DFT results

Task: estimate the the study of a defect (r2SCAN+rVV10, against HSE06's band edges) result for H(i) in Cu3Be2Ga3Te8 (P-4).
Answer: energy of formation of the defect with the Fermi energy at the gap centre, in the growth limit that favours it 1.70 eV

Q: What does r2SCAN meta-GGA give for a Mo2CS2(010) slab (Cmcm)?
A: The electron work function is 5.33 eV.

Q: What does r2SCAN meta-GGA give for Li2Pt2Ti2O9 (P-3c1)?
A: The crystallographic density Dx is 6.84 g cm⁻³, the E_compound − E_competing phases is 56 meV atom⁻¹ and the crystal binding energy relative to isolated atoms is 5.30 eV atom⁻¹.

Task: estimate the r2SCAN+rVV10 result for Al2VTe4 (R-3m).
Answer: interlayer slip barrier per unit area 1.43 meV/Å² and interlayer sliding barrier (at the harder gap if there are two) 1.43 meV/Å²

Task: estimate the a search for surface states (r2SCAN+rVV10) result for ordered MgBe3Te1.5Se2.5 (Pm) (remark: may differ on a face or cut of like energy).
Answer: calculated portion of the bandgap spanned by surface states 0.14 eV, calculated band gap narrowing due to occupied surface states 0.00 eV and calculated extension of empty surface states into the gap from the conduction band edge 0.14 eV

Task: estimate the r2SCAN meta-GGA result for Ti14Sn4TaMoO40 (P-1).
Answer: incompressibility 197 GPa

Task: estimate the r2SCAN meta-GGA result for La10Mg4Sn5O30 (P-1).
Answer: calculated E_gap 0.44 eV

Q: What does HSE06 hybrid DFT give for In2SbSe2 (R-3m)?
A: The calculated smallest valence-to-conduction band separation at the same k-point is 0.57 eV and the calculated E_gap with SO coupling is 0.45 eV.